Calculated properties

crystal; symmetry; theory; average of the 6 shortest interatomic distances from the Ir site [Å]
monoclinic IrO₈SSe; Cm; rev-vdW-DF2; 2.020